crystal & symmetry & case & functional & remark & calculated smallest direct gap [eV] & measured \\
\hline
InGaScAlO$_6$ & R3, No. 146 & uniaxial strain ε = -1.5% along [0001] & DFT (LDA) & - & 2.807 & - \\
HfTiZr$_2$O$_8$ & I-42m, No. 121 & - & DFT-HSE06 & - & 5.176 & - \\
ordered CdI$_{1.5}$Cl$_{0.5}$ & R-3m, No. 166 & - & r²SCAN+D3(BJ) & - & 2.313 & - \\
Ta$_3$NbN$_4$O$_4$ & Cm, No. 8 & - & HSE06@PBE & - & 3.584 & - \\
HfSnO$_4$ & Cmmm, No. 65 & uniaxial strain ε = -2% along [010] & PBE0@PBE & - & 4.967 & - \\
CuSb$_4$AlTe$_8$ & C2/m, No. 12 & uniaxial strain ε = +1% along [010] & PBE0 & - & 0.187 & - \\
InAl3P2As2 & Pmm2 & - & GLLB-SC & - & 2.343 & - \\
La2YLuO6 & P3m1 & - & AM05 & - & 3.567 & - \\
SnPdS$_2$ & Imma, No. 74 & - & DFT-r2SCAN & doubtful: the gap is so narrow that the bands may be crossed or inverted & 0.731 & - \\
α-CaF$_2$ & - & +1.5% axial strain along [110] at fixed cross-section & GW (G0W0 from PBE) & - & 10.71 & unstrained CaF2 (fluorite, Fm-3m): smallest direct gap = 11.7 eV (single crystal, Γ15-Γ1 interband transition, above exciton peak, reflection spectra) \\
Sc3AlO6 & R3 & - & DFT-PBEsol & - & 4.489 & - \\
SnSi3C4 & P3m1 & - & HSEsol & - & 3.518 & - \\
B20 OsSi & - & - & DFT-HSE06 & - & 1.206 & band gap = 0.34 eV (cubic FeSi type, 300 K) \\
NaLaTi$_2$O$_6$ & I-42m, No. 121 & - & DFT-PBE & - & 2.089 & - \\
CsNbO3 & Amm2 & - & DFT-HSE06 & - & 5.774 & - \\
GeSi$_2$O$_6$ & C2, No. 5 & - & DFT-HSE06 & - & 6.691 & - \\